Calculated properties

| Formula | System | Functional | Interatomic distance from rhodium to the carbon atom of the leaving ligand in the reactant [Å] | Wiberg-Mayer bond order to the leaving group (total) | Relaxed stretching force constant of the bond being broken [N/m] | sum of Bader atomic charges over the leaving ligand in the reactant [e] | Unrelaxed electronic dissociation energy [kJ mol⁻¹] |
|---|---|---|---|---|---|---|---|
| gas-phase reaction RhCp(CO)(CNMe) → RhCp(CO) + CNMe | CNMe: methyl isocyanide | PBE0-D3(BJ) | 1.885 | 0.89 | 294 | 0.01 | 254 |
| gas-phase reaction Rh(thd)(CO)2 → Rh(thd)(CO) + CO | thd: 2,2,6,6-tetramethyl-3,5-heptanedionato | PBE0-D3(BJ) | 1.838 | 1.04 | 338 | -0.08 | 242 |
| the gas-phase reaction Rh(hfac)(CO)2 → Rh(hfac)(CO) + CO | hfac: hexafluoroacetylacetonato | PBE0-D3(BJ) | 1.841 | 1.02 | 329 | -0.04 | 242 |